According to HSE06, Cd4Zn3Be13Te20 (P-4m2) has a computed smallest direct band-gap energy Eg,dir of 2.04 eV.